DFT results

formula, system, theory, remark, largest harmonic vibrational wavenumber with only the defect atoms free to move [1/cm], Bader charge on that F atom [e]
F occupying the oxygen site in underdense a-InGaZnO4 (ρ = 5.53 g cm⁻³), "charge +1, as a fluoride ion, with F bonded to Ga at 1.92 Å, Zn at 2.10 Å, In at 2.32 Å", r²SCAN, a learned potential made the glass, 418, -0.80